Computed values

We ran HSE03 on ordered TiGa0.5Al1.5 (R-3m, rhombohedral) and found that its bulk modulus B is 121 GPa.

We ran PET-OMAD-S (machine-learned potential) on Sc4PtAg3 intermetallic (P4/mmm, tetragonal) and found that its bulk modulus B is 95 GPa.